| formula | case | functional | remark | result |
|---|---|---|---|---|
| unsupported monolayer h-BN | one impact of a neutral 25 eV Ar atom, incident along the normal, on a line that passes 0.71 Å from B at the top and 0.73 Å from N at the top, slab at 0 K | r2SCAN molecular dynamics | not checked against measurements; one trajectory, not a mean | number of the slab's bonds left broken 0.00 |
| hydroxylated monoclinic HfO2(001), with 7.6 bridging OH per nm² | surface O atom (bonded to H and 2 Hf; accepting an H bond from O; 0.2 Å below the adsorbate-free surface's top heavy atom) beside reacted HCl (split into Cl (on Hf) and H (on O)), coverage 0.95 per nm² | PBEsol ΔSCF on r2SCAN+rVV10 geometries | its lab check passed, but had no case like this; other products may be lower | core-level O 1s binding energy (from the vacuum level of the adsorbate-free surface, calibrated to one measured line) 537.04 eV; core-level O 1s binding-energy shift (relative to the substrate's own line) 1.63 eV |
| splitting of surface-bound SiBr2I2 into surface-bound SiBr2I and one iodine adatom on the molybdenum/silicon-terminated (110) face of tetragonal MoSi2 | - | r2SCAN+rVV10//rev-vdW-DF2 | the same calculation in rev-vdW-DF2 missed its lab check; the barrier may be too low, as DFT didn't follow the whole path | activation barrier from the adsorbed reactant 0.29 eV; energy of the transition state relative to the gas-phase reactant -2.55 eV |
| reaction Ir(MeCp)* + O* → Ir(cyclo[C(CH2)CHCHCHCH])* + OH* on Ir(100) | - | harmonic transition-state theory on rev-vdW-DF2 | this method missed its lab check on barriers | log10 of the forward rate constant in s⁻¹ (200 °C, per site at unit coverages) 2.9; log10 of the forward rate constant in s⁻¹ (300 °C, per site at unit coverages) 4.5; log10 of the forward rate constant in s⁻¹ (400 °C, per site at unit coverages) 5.7 |
| nitrided SiO2 layer on (11-20)-oriented 4H-SiC | Si atom (bonded to 1 H at 1.75 Å and 4 C at 1.90 to 1.96 Å; bonded to the added H; 5.2 Å into the 4H-SiC from the interface) at interstitial H (charge -1; 3.8 Å into the 4H-SiC from the interface) in a stack | HSE06 ΔSCF | atoms' shifts narrowly missed their lab check; one small model of the interface; the frozen core made Si's shifts 12% too large in test molecules | core-level Si 2p binding-energy shift (relative to the same atom without the defect) -0.62 eV |
| the aqueous cleavage of the Si-O bond of SiF3-OSiH3 (a cluster model of SiO2) by acid hydrolysis with H3O⁺ | 1 further explicit water, etchant at 1 mol/L, associative path | ωB97M-V/C-PCM//B3LYP-D4 | this method missed its lab check; in ωB97M-V/SMD it lies below a neighboring minimum, so is no barrier from that side; with so few waters the separated reactants lie too high, so the etchant seems too reactive | Gibbs energy of the third transition state relative to the separated reactants (Si-O breaks, 25 °C) 82.8 kJ/mol |
| reaction Ru(C2H5)Cp(CO)2* + H* → RuCp(CO)2* + C2H6* on Ru(10-15) | - | harmonic transition-state theory on rev-vdW-DF2 | this method missed its lab check on barriers; an adsorbate's ring lies on the surface, and has nearly left its metal; a much lower path may exist | log10 of the backward rate constant in s⁻¹ (300 °C, per site at unit coverages) -20.5 |
| amorphous Al2O3 with surface OH, after rearrangement | recoil ejection of H2O from the surface, outward momentum normal to the surface imparted to the entire H2O moiety, attached via 1 O–Al bond with its O lying 1.98 Å beneath the topmost atom, 1.11 nm² simulation cell, 0 K | r²SCAN | not checked against measurements; a learned potential made the glass | frozen-atom removal energy (to take neutral H2O far away with every atom frozen) 1.85 eV |
| low quartz (silicon dioxide) | Mg–Mg complex (MgSi–MgSi), charge -1, spin 1/2, about C1 symmetry, nucleus: Mg with 4 O at 1.83 to 2.25 Å, part of the defect, 2.25 Å from the atom with the most spin | HSE06 | the isotropic part lacks core polarization | principal ²⁵Mg hyperfine value (smallest in size) 1.03 MHz; principal ²⁵Mg hyperfine value (middle in size) 1.83 MHz; principal ²⁵Mg hyperfine value (largest in size) 1.86 MHz |
| tetragonal perovskite barium titanium oxide | substitutional Er on the Ti site (ErTi), atoms exchanged with reservoirs of the pure elements | rev-vdW-DF2 with HSE06 band edges | the perfect host is probably unstable at 0 K; the guest's 4f shell is frozen; not checked against measurements | formation energy with Fermi level in mid gap 1.10 eV; most stable charge with Fermi level in mid gap -1 e |
| NH2/H-terminated AlN(10-10) (one NH2 per surface Al, one H per surface N) | reaction NH2* + H2O2 → OOH* + NH3 (surface group's replacement), calculated in a cell of 0.93 square nanometers | HSE06-D3(BJ)//r2SCAN+rVV10 | not checked against measurements | adsorption energy before reaction (negative if bound) -0.76 eV; reaction energy (from the separated reactants to the separated products, at the best site found) -0.87 eV |
| (10-10) LaCl3 | reaction La* + 3 Cl* + 2 N2H4(g) → La vacancy + LaCl3(N2H4)2(g) at a top La atom (originally bonded to 8 Cl), simulation cell with a 1.96 nm² cross-section parallel to the surface | RPBE//r2SCAN+rVV10 | not checked against measurements | overall reaction energy per atom removed 0.56 eV |
| hydroxylated bixbyite In2O3(111), with 3.4 bridging OH per nm² | C atom (in C2F3O2; bonded to 3 F and C) of the adsorbed product of the step OH* + CF3COOH → O2CCF3* + H2O, coverage 0.56 per nm² | HSE06 ΔSCF on r2SCAN+rVV10 geometries | not checked against measurements; the product may have lower forms | core-level C 1s binding-energy shift (relative to C bonded to 3 F and C in gaseous CF3COOH) -2.12 eV |
| bare Rh(111) | surface Rh atom (bonded to 9 Rh, and to 2 C of the adsorbate; level with the adsorbate-free surface's top heavy atom; one of 3 alike) beside the adsorbed product of the step C5H5* → C5H4* + H* (earlier: Cp is adsorbed alone), coverage 1.01 per nm² | PBEsol ΔSCF on r2SCAN+rVV10 geometries | its lab check passed, but had no case like this; the product may have lower forms | core-level Rh 3d5/2 binding energy (from the Fermi level, calibrated to one measured line) 307.17 eV; core-level Rh 3d5/2 binding-energy shift (relative to the substrate's own line) -0.05 eV |
| a 2-atom Au cluster on Si(111), with one CH3 on each top Si atom | lowest form found, unreacted with the surface | r2SCAN+rVV10 | this method missed its lab check; may include a change of the surface itself; an atom lies within the surface; includes the cost of raising sunken adatoms to the surface; the intact adatom is only metastable | binding energy per atom against isolated adatoms (positive if bound) 1.00 eV; energy to detach one atom as an isolated adatom 2.00 eV |
| clean InN(0001)-2×2 with In adatoms | reaction C3H8(g) → CH(CH3)2* + H* (dissociative adsorption; CH(CH3)2 goes to the In adatom and H to the In rest atom) at an adatom and the nearest rest atom (bare In and bare In), 1.30 nm² cell | HSE06-D3(BJ)//r2SCAN+rVV10 | r2SCAN+rVV10 missed its lab check on barriers; its electronic state is in doubt; the path was followed in a higher electronic state; the surface has already gained unpaired spins | activation barrier (from the adsorbed state) 1.88 eV; overall barrier (largest rise from any state to a later one) 1.88 eV |